First-principles data

- alpha-quartz SiO₂ (space group P3₂21), Pb at the Si position (Pb(Si)), net spin 1 μB at charge -1 and 0 μB at charge -2: HSE06 (remark: such energies were too low in their lab check) vertical photoluminescence energy for electron capture at charge -1 1.06 eV, vertical excitation energy from the defect level to the CBM, initial charge state -2 4.73 eV, E_em for hole capture at q = -2 (vertical, if radiative) 3.09 eV, vertical optical transition energy for hole ionization at q = -1 6.76 eV
- wurtzite AlN with an In cation site fraction of 16.7% and every dopant column along c fully occupied, stress-free, Al40In8N48 cell: r2SCAN+rVV10 c-axis longitudinal acoustic velocity with piezoelectric stiffening 9.60 km s⁻¹
- gaseous Cu(OMe)2, name: dimethoxocopper: B2GP-PLYP-D3(BJ)//ωB97X-D3(BJ) (remark: not checked against measurements; the double hybrid and the other functionals disagree; an electronic state is unsure) negative-ion vertical detachment energy 3.73 eV
- clean AlN(10-10) slab, C atom (in C5H7O2; bonded to H and 2 C) of reacted acetylacetone (enol) (split into C5H7O2 (on Al and N) and H (on N)), coverage 1.08 per nm²: HSE06 ΔSCF on r2SCAN+rVV10 geometries (remark: its lab check passed, but had no case like this; other products may be lower) carbon 1s ionisation energy referred to the adsorbate-free surface's vacuum level after calibration against a single measured line 288.15 eV
- the reaction CoCl2* → CoCl* + Cl* on Co/Si-terminated CoSi2(110): optB88-vdW//rev-vdW-DF2 (remark: the same calculation in rev-vdW-DF2 missed its lab check; it probably has a faster way to split) forward barrier E_a,fwd, referenced to the adsorbed reactant 0.36 eV, transition-state energy referenced to the vapor-phase reactant -3.04 eV
- gaseous ZnEt(OEt), name: ethoxo(ethyl)zinc: ωB97M-V//ωB97X-D3(BJ) (remark: not checked against measurements) IE_v 9.20 eV, adiabatic ionisation energy 8.79 eV
- alpha-GaN, vacancy on the N sublattice (V(N)), charge +2, spin 1/2, about C3v symmetry, nucleus: N with 4 Ga at 1.89 to 1.98 Å, 1.89 Å from the atom with the most spin, mean of 6 alike: HSE06 (remark: this charge is never the stable one) local p-channel spin population (PAW-sphere projection) 0.016 electrons
- gas-phase reaction Ti(NMe2)3(OiPr) → TiH(NMe2)3 + Me2CO: PBE0-D3(BJ) (remark: not checked against measurements) molar enthalpy of reaction, Δ_rH_m, at 298 K 215.4 kJ mol⁻¹, entropy of reaction at 298 K and 1 bar 170 J/(mol K)
- amorphous InGaZnO4, In atom (bonded to 5 O; 3.80 Å from the defect) at an O vacancy (charge +2; the missing O was bonded to 1 In, 1 Ga and 2 Zn; nearest metals Ga at 2.0 Å, Zn at 2.1 Å, Zn at 2.2 Å, In at 2.4 Å and Ga at 3.5 Å): HSE06 on r2SCAN geometries (remark: such values missed their lab check, which had only other elements; a learned potential made the glass) C_Q(¹¹⁵In) -163 MHz
- gas-phase reaction PdCl2(cod) → PdCl2 + cod, cod: 1,5-cyclooctadiene: a collision-limit estimate on PBE0-D3(BJ) (remark: not checked against measurements; spin-orbit coupling is treated only roughly) upper-bound log10 k(p→∞) at 200 °C, with k in s⁻¹ -9.6, upper-bound log10 k(p→∞) at 300 °C, with k in s⁻¹ -4.6, upper-bound log10 k(p→∞) at 400 °C, with k in s⁻¹ -1.0
- hexagonal Mg (space group P6₃/mmc), (0001) I1 intrinsic stacking fault: r²SCAN (remark: not checked against measurements) fault energy per unit area 25.6 mJ/m², unrelaxed fault energy 25.0 mJ/m²
- amorphous In-Ga-Zn oxide (In:Ga:Zn = 5:1:6), O atom (neighbours Zn at 1.93 Å (which has 5 O), In at 2.16 Å (6 O), In at 2.22 Å (6 O), In at 2.41 Å (6 O)), defect-free, quenched sample 4, 1 eV broadening, energy scale calibrated to ZnO's measured peak: LAK with a full core hole on r2SCAN geometries (remark: not checked against measurements; a learned potential made the glass) σ_peak (O K-edge absorption, 1st of 2 peaks) 1.12 Mb, absolute height of the 2nd of 2 peaks in the oxygen K-edge absorption spectrum 0.84 Mb